Simulation summary

Q: What does HISS give for Mo in an interstitial position in c-silicon (spin-polarized, total moment 1 μB at charge state +1 and 0 μB at charge state 0)?
A: The configuration coordinate displacement ΔQ for the +1/0 transition is 1.05 amu^½ Å and the max. atomic displacement, +1/0 is 0.08 angstrom.